Simulation summary

r2SCAN meta-GGA run on Ga at a Σ = 7 (321)[-111] symmetric tilt boundary in BCC Mo, Mo substitutional site, 2.0 Å off the boundary plane, 1 solute/0.93 nm² (remark: this method missed its lab check) finished: solute segregation energy, referenced to a substitutional site in bulk Mo (negative values favour segregation) = -0.26 eV
r2SCAN meta-GGA run on In2O3 in the amorphous state, In atom (bonded to 6 O at 2.13 to 2.23 Å) (the higher in coupling of 2 such), pristine, quenched model 6 (remark: such values missed their lab check, which had only other elements; a learned potential made the glass) finished: C_Q (e²qQ/h) of ¹¹⁵In = 152 MHz, quadrupolar asymmetry parameter ηQ = 0.79
HISS run on O vacancy holding one H in amorphous Sn-Zn oxide (Sn:Zn = 1:1), mean across sites, EF at CBM, reservoirs ½O2 and ½H2 (remark: a learned potential made the glass; not checked against measurements; some of its traps are shallow in r2SCAN, and may ionise in a larger cell) finished: E_form, charge state -1 = 4.05 eV
PBEsol on HSE06 geometries run on c-BN, S(N)-O(N), charge +1, spin 1/2, about Cs symmetry, nucleus: B with 3 N at 1.53 to 1.54 Å and 1 S at 1.79 Å, 2.95 Å from the atom with the most spin, mean of 2 alike (remark: this charge is never the stable one) finished: isotropic ¹¹B hyperfine coupling constant = 4.07 MHz, b(¹¹B) (A∥ = a + 2b) = 1.52 MHz, CQ(¹¹B) = 0.88 MHz, net spin within the atom's Voronoi cell = 0.018 electrons
r2SCAN meta-GGA run on amorphous InGaZnO4 (cooled at 3 K/ps), O atom (bonded to 2 In and 2 Zn; 3.62 Å from the defect) at an O vacancy with one H 4.4 Å away (charge +1; as H on metal; the missing O was bonded to 2 Ga and 1 Zn; the metals nearest to the vacant site are Ga at 1.8 Å, Ga at 2.0 Å, Zn at 2.7 Å, Zn at 2.9 Å and Zn at 3.2 Å) (remark: such values missed their lab check; a learned potential made the glass) finished: oxygen-17 quadrupolar coupling C_Q = -1.43 MHz, quadrupolar asymmetry parameter ηQ = 0.65
transition-state theory on ωB97M-V//r2SCAN+rVV10 run on LiF(100), ligand transfer F* + SiI(CH3)3 → I* + SiF(CH3)3, which hands I to a top Li atom (originally bonded to 5 F), 1.18 nm² cell (remark: r2SCAN+rVV10 missed its lab check on barriers; the products lie above the transition state) finished: base-10 logarithm of the forward rate constant in s⁻¹ at 150 °C, with the adsorbed state as the initial state = -3.1, base-10 logarithm of the forward rate constant in s⁻¹ at 250 °C, with the adsorbed state as the initial state = -0.1, base-10 logarithm of the forward rate constant in s⁻¹ at 350 °C, with the adsorbed state as the initial state = 1.9
LAK on r2SCAN geometries run on amorphous In-Ga oxide (In:Ga = 2:1), O atom (bonded to 3 In and 1 Ga; 3.53 Å from the defect) at an O vacancy holding two H (charge +2; as one H on metal and a hydroxyl; the missing O was bonded to 1 In and 2 Ga; nearest metals Ga at 1.8 Å, Ga at 2.0 Å, In at 2.6 Å, In at 3.3 Å and In at 3.3 Å) (remark: such values missed their lab check; a learned potential made the glass; includes a lasting rearrangement of the glass) finished: oxygen-17 quadrupolar coupling C_Q = -3.52 MHz
HSE06 on r2SCAN geometries run on amorphous oxide with a metal composition of In:Ga:Zn = 1:1:4, O atom (bonded to 1 In and 3 Zn; 2.68 Å from the defect) at an O vacancy holding two H (charge 0; as two H on metals; the missing O was bonded to 1 In, 1 Ga and 2 Zn; nearest metals Ga at 1.8 Å, Zn at 2.1 Å, In at 2.4 Å, Zn at 2.6 Å and Ga at 3.3 Å) (remark: such values missed their lab check; a learned potential made the glass) finished: oxygen-17 quadrupolar coupling C_Q = -1.61 MHz
binary-encounter-Bethe (BEB) theory on G0W0 levels//ωB97X-D3(BJ) run on gaseous SnMe2(iPr), name: isopropyldimethyltin (remark: not checked against measurements) finished: electron-impact ionisation rate coefficient for Maxwellian electrons at kT = 2 eV = 9.6e-16 m³/s, electron-impact ionisation rate coefficient for Maxwellian electrons at kT = 3 eV = 6.1e-15 m³/s, electron-impact ionisation rate coefficient for Maxwellian electrons at kT = 5 eV = 3.4e-14 m³/s, electron-impact ionisation rate coefficient for Maxwellian electrons at kT = 10 eV = 1.6e-13 m³/s
harmonic transition-state theory on optB88-vdW//rev-vdW-DF2 run on the reaction SiHCl3* → SiCl3* + H* on Si-terminated NbSi2(10-12) precovered with 6.5 Br per nm², 1.53 nm² cell (remark: the same calculation in rev-vdW-DF2 missed its lab check on clean surfaces' barriers; the surface itself rearranges; the barrier may be too high, as the path starts above the reactants' lowest state; the layer rearranges into a higher form than its reference, and a lower one may exist; may be too fast, as any rise to the separated fragments isn't counted) finished: log10 of the forward rate constant in s⁻¹ at 200 °C = -3.4, log10 of the forward rate constant in s⁻¹ at 300 °C = -0.8, log10 of the forward rate constant in s⁻¹ at 400 °C = 1.0
HSE06 hybrid DFT run on C on Si's site near the interface of nitrided SiO2 on the polar faces of 4H-SiC, 1.1 Å into the 4H-SiC from interface 2, the C face, (000-1), of 4H-SiC against nitrided SiO2, at a site bonded to 2 C + 2 N (remark: one site in one model; its depth differs with its charge; this method missed its lab check) finished: disproportionation energy U_eff for 2 D^q → D^(q+1) + D^(q−1), q = -3 = -0.24 eV
LAK on r2SCAN geometries run on amorphous oxide with a metal composition of In:Ga:Zn = 2:3:1, O atom (bonded to 2 In, 1 Ga and 1 Zn; 3.43 Å from the defect) at an O vacancy holding two H (charge +2; as one H on metal and a hydroxyl; the missing O was bonded to 2 In and 1 Ga; nearest metals Ga at 1.8 Å, In at 2.1 Å, In at 2.5 Å, Ga at 2.9 Å and Zn at 3.1 Å) (remark: such values missed their lab check; a learned potential made the glass) finished: oxygen-17 quadrupolar coupling C_Q = 1.95 MHz
PBEsol ΔSCF on r2SCAN+rVV10 geometries run on clean Cu(111), C atom (bonded to 2 H, N and C) of intact adsorbed HNEtMe, coverage = 1.14/nm2 (remark: not checked against measurements; the hole is probably overscreened in this small cell) finished: core-level C 1s binding-energy shift (relative to C bonded to 2 H, N and C in gaseous HNEtMe, after adding the adsorbate-free surface's work function) = -0.57 eV
rev-vdW-DF2 run on hydroxylated α-cristobalite SiO2(101) (single silanols, 4.9 OH/nm²), band of the Si-O stretch of OH bonded to Al and Si (one mode per cell) at the reacting site before the step Al-O-H* + HfCl4 → Al-O-HfCl3* + HCl (earlier: AlMe3 monomer binds at O-H and loses Me as CH4, then H2O replaces the grafted group's Me with OH, releasing CH4 (twice)), 1.6 nm² per periodic cell (remark: not checked against measurements; less sure, as it couples to atoms that were held) finished: integrated IR absorption intensity per cell, polarised along the surface normal = 17 km/mol
transition-state theory with Eckart tunneling on ωB97M-V//ωB97X-D3(BJ) run on reaction of MoOCl3 with SiH2Cl2 to form MoO(SiHCl2)Cl2 and HCl in the gas phase (remark: not checked against measurements) finished: log10 of the fraction of collisions leading to reaction at 100 °C (high-pressure limit) = -21.9, log10 of the fraction of collisions leading to reaction at 200 °C (high-pressure limit) = -18.5, log10 of the fraction of collisions leading to reaction at 300 °C (high-pressure limit) = -16.3, log10 of the fraction of collisions leading to reaction at 400 °C (high-pressure limit) = -14.7
transition-state theory with Eckart tunneling on PW6B95-D3(BJ)//ωB97X-D3(BJ) run on homogeneous gas-phase step Co(2,4-pentanedionate)2 + O ⟶ Co(CH3C(O)CHC(CH2)O)(2,4-pentanedionate) + OH, acac: acetylacetonate (remark: not checked against measurements; the pair may be trapped as a complex) finished: log10 of the rate constant in cm³ molecule⁻¹ s⁻¹ (100 °C, sextet path, high-pressure limit) = -13.7, log10 of the rate constant in cm³ molecule⁻¹ s⁻¹ (200 °C, sextet path, high-pressure limit) = -13.5, log10 of the rate constant in cm³ molecule⁻¹ s⁻¹ (300 °C, sextet path, high-pressure limit) = -13.2, log10 of the rate constant in cm³ molecule⁻¹ s⁻¹ (400 °C, sextet path, high-pressure limit) = -13.1
r2SCAN on HSE06 geometries run on monoclinic HfO2, Ta(Hf)-La(Hf), charge +1, spin 1/2, about C1 symmetry, nucleus: Hf with 7 O at 2.00 to 2.42 Å, 2.09 Å from the atom with the most spin (remark: the isotropic part lacks core polarization) finished: ¹⁷⁷Hf isotropic hyperfine parameter a_iso = -21.0 MHz, dipolar ¹⁷⁷Hf hyperfine coupling constant T (A∥ = a_iso + 2T) = -1.00 MHz
r2SCAN+rVV10 run on (10-11) surface of hexagonal (P-3m1) La2O3, Δμw = -1.0 eV relative to an isolated H2O molecule at 0 K, most stable of the terminations sampled (remark: this method missed its lab check) finished: specific surface energy = 0.56 J/m^2
r2SCAN ΔSCF on HSE06 geometries run on amorphous Al2O3 on amorphous In3GaZn2O8, O atom (bonded to 1 H at 0.99 Å, 1 Al at 1.94 Å and 1 In at 2.27 Å; bonded to the added H; 0.6 Å into the amorphous In3GaZn2O8 from the interface) at an In vacancy with added H (charge 0; 1.7 Å into the amorphous In3GaZn2O8 from the interface) in a stack (remark: atoms' shifts narrowly missed their lab check; one small model of the interface) finished: O 1s CLS vs. mean BE inside defect-free a-In3GaZn2O8 = 0.98 eV
r2SCAN+rVV10//rev-vdW-DF2 run on reaction Ti(N(CH3)2)3(Cp)* → Ti(N(CH3)2)3* + (Cp)* on Si-terminated C54-TiSi2(111) precovered with 13.2 H per nm², slab cell with a surface area of 1.82 nm² (remark: the same calculation in rev-vdW-DF2 missed its lab check on clean surfaces' barriers; the surface itself rearranges; counts from the reactant's rearranged layer; the top may be too high, as its layer is in a higher form than the reactant's; the search may have missed a lower arrangement of the layer; may include a further rebuilding of the surface) finished: transition-state energy relative to the gas-phase reactant = 0.73 eV
DFT (PBEsol) run on S diffusion in fcc Ir (bulk) (remark: the same calculation in r2SCAN missed its lab check) finished: diffusion activation energy Q, including any defect formation = 3.02 eV
harmonic transition-state theory on RPBE//rev-vdW-DF2 run on elementary step AlCl3* → AlCl2* + Cl* on Al3Sc(111) (Al/Sc termination, Br precoverage 7.7 nm⁻²), slab cell with a surface area of 1.16 nm² (remark: the saddle has no imaginary mode on a rigid slab; may be too fast, as any rise to the separated fragments isn't counted) finished: log10 of the forward rate constant in s⁻¹ at 200 °C = -12.5, log10 of the forward rate constant in s⁻¹ at 300 °C = -8.3, log10 of the forward rate constant in s⁻¹ at 400 °C = -5.3, log10 of the probability of reaction per impinging gas molecule at 300 °C, provided the layer does not block it = -25.5
DFT (PBEsol) run on cubic Ni (Fm-3m), stretched along [111], otherwise unconstrained (remark: not checked against measurements; approximate; only a few wavevectors were tested) finished: critical true stress σc (phonon instability occurs first) = 32.8 GPa, relative elongation ΔL/L0 at the first loss of stability = 13.7 %
TASK run on V_N + 2H defect close to the Al2O3/GaN(0001) interface, Al2O3/GaN interface 1, gallium-polar (0001) orientation of the GaN, 4.1 Å into the GaN (remark: one site in one model; one charge is only metastable; the same calculation in HSE06 missed its lab check) finished: E(+2/+1) − EV, with EV of GaN = -0.72 eV